| compound | space group | case | theory | remark | result |
|---|---|---|---|---|---|
| monoclinic intermetallic MgZn<sub>4</sub> | C2/m, monoclinic | Ga substitutional on Zn (Ga<sub>Zn</sub>) (site 1 of 2), on 1 of 24 sublattice sites | r2SCAN | doubtful | electronic density of states near the Fermi level (within about 0.4 eV) 0.283 states/eV per atom |
| K3HfTa2O9 | P-3m1 | neutral K vacancy (site 1 of 2), 45-atom cell | r2SCAN-L | - | electronic density of states near the Fermi level (within about 0.4 eV) 0.461 states/eV per atom |
| monoclinic HfTa<sub>2</sub>TiO<sub>8</sub> (hafnium tantalum titanium oxide) | Cm, monoclinic | neutral vacant Ta site (Va<sub>Ta</sub>) (site 1 of 2), 36-atom host supercell | SG4 | - | electronic density of states near the Fermi level (within about 0.4 eV) 0.158 states/eV per atom |
| monoclinic Hf<sub>2</sub>TiN<sub>3</sub> (hafnium titanium nitride) | P2<sub>1</sub>/m, monoclinic | O substitutional on N (O<sub>N</sub>) (next to 5 Hf and 1 Ti), on 1 of 12 sublattice sites | HSEsol | - | electronic density of states near the Fermi level (within about 0.4 eV) 0.296 states/eV per atom |
| hexagonal Zr<sub>6</sub>AlGaP (zirconium aluminum gallium phosphide) | P-6, hexagonal | - | PBEsol | - | electronic density of states near the Fermi level (within about 0.4 eV) 0.968 states/eV per atom; Voigt–Reuss–Hill shear modulus 61.55 GPa; isotropic Young's modulus in the Voigt–Reuss–Hill (VRH) scheme 158.3 GPa; highest zone-center phonon frequency of the computed cell 374.3 cm⁻¹; alloy formation enthalpy from the P-62m parent compounds Zr<sub>6</sub>Al<sub>2</sub>P and Zr<sub>6</sub>Ga<sub>2</sub>P 0.067 meV atom⁻¹; ν (Hill average) 0.286 |
| orthorhombic intermetallic Co<sub>2</sub>Pt | Pnma, orthorhombic | - | WC | - | electronic density of states near the Fermi level (within about 0.4 eV) 1.114 states/eV per atom; spin polarization around the Fermi energy -55.42 %; maximum site-projected spin moment 1.810 μ_B |
| rhombohedral Ti<sub>2</sub>InS (titanium indium sulfide) | R3m, rhombohedral | B substitutional on S (B<sub>S</sub>), on 1 of 7 sublattice sites | r2SCAN+SOC | - | electronic density of states near the Fermi level (within about 0.4 eV) 0.661 states/eV per atom |
| Ba3Sc2NbO9 | P-3m1 | neutral Ba vacancy (site 1 of 2), 30-atom cell | PBEsol | - | electronic density of states near the Fermi level (within about 0.4 eV) 0.710 states/eV per atom |
| ZrTi2SnSe8 | C2/m | - | rVV10 | - | electronic density of states near the Fermi level (within about 0.4 eV) 0.340 states/eV per atom |
| orthorhombic intermetallic LaIrIn<sub>4</sub> | Pmma, orthorhombic | - | SOGGA | - | electronic density of states near the Fermi level (within about 0.4 eV) 0.421 states/eV per atom |
| tetragonal intermetallic HfMn<sub>2</sub>Pt<sub>9</sub> | P4/mmm, tetragonal | neutral vacant Mn site (Va<sub>Mn</sub>), 24-atom host supercell | r2SCAN+rVV10 | - | electronic density of states near the Fermi level (within about 0.4 eV) 0.726 states/eV per atom; spin polarization around the Fermi energy 12.59 %; cell spin magnetic moment 13.31 μ_B; maximum site-projected spin moment 4.206 μ_B |
| orthorhombic W<sub>3</sub>MoN<sub>4</sub> (tungsten molybdenum nitride) | Pmn2<sub>1</sub>, orthorhombic | - | HSE06 | - | electronic density of states near the Fermi level (within about 0.4 eV) 0.428 states/eV per atom |